Task: estimate the rev-vdW-DF2//r2SCAN+rVV10 result for the reaction Ge2H6(g) → GeH3* + GeH3* (dissociative adsorption; the two halves go to facing atoms of two dimer rows) at whichever two nearby dimer atoms give the lowest path (bare Si and bare Si) on clean Si(001)-2×1, calculated in a cell of four dimers (1.18 nm² cell) (remark: not checked against measurements; a state with two lone dangling bonds may have a lower, spin-polarized form; its electronic state is in doubt).
Answer: energy of reaction, from isolated reactants to product -1.83 eV

Q: What does RPBE on r2SCAN geometries give for vacancy-mediated migration of Ag in tantalum(IV) carbide (TaC) (#225) (on the Ta sublattice, in a pair with one Ta vacancy) (remark: the same calculation in r2SCAN missed its lab check)?
A: The Q at fixed vacancy concentration is 4.41 eV.

Task: estimate the hybrid DFT (HSE06) result for a Fe substitutional on B (Fe_B) in hexagonal boron nitride (μi = μi(pure element) for every species) (remark: a hybrid suits this metal reservoir poorly; not checked against measurements).
Answer: defect formation enthalpy with the Fermi energy at midgap 5.54 eV, defect charge state q (EF at midgap) 0.00 e, defect formation energy of the +1 charge state for EF at the valence band edge 4.85 eV, defect formation energy of the 0 charge state for EF at the valence band edge 5.54 eV, defect formation energy of the -1 charge state for EF at the valence band edge 9.22 eV and defect formation energy of the -2 charge state for EF at the valence band edge 14.46 eV

Q: What does one-shot HSE06 on r2SCAN+rVV10 orbitals and geometries give for a free-standing (0001) film of 2 cation layers cut from wurtzite (P63mc) ZnO (2×2 cell, with 2 × (OH⁻ added on the positive face and H⁺ added on the negative face) per 36 Å² cell) (remark: not checked against measurements; rough, as the bare film leaves this phase)?
A: The ΔE per surface charge pair added by H2O uptake, vs. the bare slab (negative if favorable) is -0.553 eV.

Q: What does hybrid DFT (HSE06) give for a Ge substitutional on Mo (Ge_Mo) in 2H-moly disulfide (#194) (μi = μi(pure element) for every species) (remark: a hybrid suits this metal reservoir poorly; not checked against measurements)?
A: The defect formation enthalpy with the Fermi energy at midgap is 5.01 eV, the defect charge state q (EF at midgap) is -1 e, the defect formation energy of the 0 charge state for EF at the valence band edge is 5.49 eV, the defect formation energy of the -1 charge state for EF at the valence band edge is 5.74 eV and the defect formation energy of the -2 charge state for EF at the valence band edge is 6.58 eV.

Task: estimate the r2SCAN+rVV10 result for bixbyite-type Y2O3(111) with 9.3 HCl per nm² adsorbed on the clean surface (A = 1.94 nm² per surface cell) (remark: a rebuilt layer, which a real surface needn't reach).
Answer: ⟨q_Bader⟩ before modification, surface Y sites taking up 2 added Cl 2.19 e, final-state mean Bader charge of surface yttrium bonded to 2 added Cl 2.22 e, dbb(Y–O), mean over intact back bonds, before modification, surface Y bonded to 2 added Cl 2.286 Å and mean d(Y–O) of intact back bonds, post-modification, surface Y with 2 added Cl 2.299 Å

Task: estimate the harmonic transition-state theory on rev-vdW-DF2 result for the reaction HCl* → Cl* + H* on Si/Ti-terminated C54-TiSi2(131) (axes a < b < c) (remark: this method missed its lab check on barriers; probably too high; no saddle, as the path falls straight to the products; a reactant or product has no intact minimum).
Answer: lg(k_rev/s⁻¹) at 300 °C, site-normalised, unit coverages 0.4

Q: What does r2SCAN-D4//ωB97X-D3(BJ) give for the gas-phase electron-impact dissociative ionization e + MnH(CO) → MnH⁺ + CO + 2e (remark: not checked against measurements)?
A: The minimum energy thermochemically required for the reaction at 0 K is 8.21 eV.

Task: estimate the scalar-relativistic CCSD(T) result for a free pair of neutral bromine and zirconium atoms (lowest electronic state obtained, classical binary collision, repulsive part of the potential only, energy in the centre-of-mass frame) (remark: not checked against measurements; less sure, as one determinant describes the pair poorly).
Answer: transport cross section at 100 eV 4.87 Å², transport cross section at 300 eV 2.96 Å², transport cross section at 1000 eV 1.54 Å² and transport cross section at 3000 eV 0.816 Å²

Q: What does r2SCAN+rVV10//rev-vdW-DF2 give for the dissociation of adsorbed CH2NCH into adsorbed CH2NC and H on the Ni/Si-terminated NiSi(111) surface (remark: not checked against measurements)?
A: The reaction energy at infinite separation of the adsorbed species is 0.02 eV.

Task: estimate the RPBE//rev-vdW-DF2 result for a (100)-oriented surface of IrAl (#221) (outer planes as cut: Al/Ir/Al/Ir at depths of 0.0/1.5/3.0/4.5 Å) (remark: not checked against measurements).
Answer: work function 4.21 eV

Q: What does optB88-vdW//r2SCAN+rVV10 give for Mo(CO)6 adsorbed on a full inhibitor layer of ethanethiol (bound by EtSH → C2H5S* + ½ H2; 5.9 per nm²) on bare Mo(110) (1.54 nm² cell) (remark: not checked against measurements)?
A: The molecular ΔE_ads (negative for binding) is -0.57 eV.

Task: estimate the rev-vdW-DF2 result for H2 adsorbed on Ir(111) precovered with 2.9 CH2CHCH2 per nm² (1.03 nm² cell).
Answer: length of the H–H bond in the adsorbed state 0.76 Å

Q: What does ωB97M-V//ωB97X-D3(BJ) give for the gas-phase dissociative ionization e⁻ + RuI(CO)2 → Ru(CO)2 + I⁺ + 2 e⁻ (remark: not checked against measurements; includes a large, rough spin-orbit shift)?
A: The minimum energy thermochemically required for the reaction at 0 K is 13.13 eV.

Q: What does rev-vdW-DF2 give for MoO2Cl2/Cu(100), clean surface (intact molecule, surface coverage 0.99 nm^-2) (remark: the same calculation in r2SCAN+rVV10 missed its lab check; at best metastable, as a reacted form is lower in r2SCAN+rVV10)?
A: The E_slab+ads − E_slab − E_ads,free is -1.47 eV.

Q: What does DFT (r2SCAN) give for a Zn atom (neighbours O at 1.99, 1.99, 1.99 and 2.00 Å; nearest metal Zn at 2.81 Å; 4.59 Å from the defect) at an O vacancy (charge +1; the missing O was bonded to 1 In, 1 Ga and 2 Zn; nearest metals Ga at 1.9 Å, Zn at 2.3 Å, In at 2.4 Å, Zn at 2.4 Å and In at 3.6 Å) in amorphous InGaZnO4 (remark: not checked against measurements; a learned potential made the glass; it may ionize in a larger cell; the isotropic part lacks core polarization; this form is never the stable one in HSE06)?
A: The ⁶⁷Zn isotropic hyperfine parameter A_iso is 20.3 MHz, the ⁶⁷Zn HFC tensor principal value of least magnitude is 19.5 MHz, the zinc-67 principal hyperfine parameter A of intermediate magnitude is 19.7 MHz and the principal ⁶⁷Zn hyperfine coupling constant of largest magnitude is 21.7 MHz.

Task: estimate the DFT (r2SCAN) result for migration of the C interstitial in rutile germanium(IV) oxide (path: the lowest for long-range travel, charge +2) (remark: not checked against measurements).
Answer: migration energy ΔEm 3.16 eV, volume of migration, defined as +∂Em/∂p 1.3 Å^3, ∂Em/∂ε_biax in the (001) plane, tensile strain positive 14 meV/%, minimum strain derivative of the migration barrier over orientations, uniaxial stress along [100] (tensile strain positive) 0 meV/% and max. dE_m/dε over orientations (uniaxial stress ∥ [100], tensile ε > 0) 8 meV/%

Q: What does ωB97M-V/SMD//B3LYP-D4 with 12 explicit outer waters give for Ge(HO2)3(OH)3²⁻ (aq) (octahedral, singlet, ligand bound by 3 O, protonated at O ×3; ligand, in any protonation state: peroxide)?
A: The combined IAO charge of all outer-sphere H2O molecules is -0.59 e.

Q: What does hybrid DFT (HSE06) give for a Zn interstitial defect (Zn_i) in diamond-cubic germanium (spin magnetic moments of 0 and 1 μB in charge states +2 and +1, respectively) (remark: such barriers missed their lab check, and real ones can be far lower)?
A: The height of the crossing point above the initial-state minimum in the configuration coordinate diagram, hole capture at q = +1 is 0.08 eV and the Marcus hole-capture barrier, q = +1 is 0.09 eV.

Task: estimate the rev-vdW-DF2 result for the reaction RuH* → Ru* + H* on Ru/Si-terminated CsCl-type RuSi(110) (remark: this method missed its lab check).
Answer: Ea from the adsorbed reactant 0.46 eV

Task: estimate the r2SCAN-D4//ωB97X-D3(BJ) result for the gas-phase protolysis Ir(MeCp)(chd) + CH3OH → Ir(CH3O)(chd) + MeCpH (MeCpH: 1-methylcyclopentadiene, chd: 1,3-cyclohexadiene) (remark: the same calculation in ωB97M-V missed its lab check on activation energies; the saddle lies below the separated products).
Answer: activation enthalpy at 298 K relative to the separated reactants on the singlet surface 104.6 kJ/mol

Task: estimate the transition-state theory on HSE06-D3(BJ)//r2SCAN+rVV10 result for the reaction Hf(MeCp)2Me2 → Hf(MeCp)2Me* + Me* (Hf(MeCp)2Me2 = dimethylbis(methylcyclopentadienyl)hafnium) on amorphous HfO2 with 6.7×10¹⁴ OH/cm² (supercell area 1.19 nm², p_gas = 10 Pa) (remark: r2SCAN+rVV10 missed its lab check on sticking probabilities; a lower path may exist; crowded by its periodic images; one patch of a glass that a learned potential made; other bonds change too; with estimated vibrations).
Answer: log k (base 10, k in s⁻¹) for the surface reaction from the adsorbed state at 250 °C -3.3

Q: What does PBE0-D3(BJ)//ωB97X-D3(BJ) give for the gas-phase dissociative electron attachment e⁻ + CClBr3 → CBr3⁻ + Cl (remark: not checked against measurements)?
A: The minimum energy thermochemically required for the reaction at 0 K is 0.64 eV.

Q: What does harmonic transition-state theory on r2SCAN+rVV10//rev-vdW-DF2 give for the fragmentation of adsorbed CCHCHCHC into CHCHC and CHC adspecies on Si-terminated Mo3Si(110) (remark: the same calculation in rev-vdW-DF2 missed its lab check on barriers)?
A: The log₁₀ of the forward rate constant kf (s⁻¹) at 200 °C is 0.9, the log₁₀ of the forward rate constant kf (s⁻¹) at 300 °C is 2.9, the log₁₀ of the forward rate constant kf (s⁻¹) at 400 °C is 4.4 and the lg(k_rev/s⁻¹) at 300 °C, site-normalised, unit coverages is 1.6.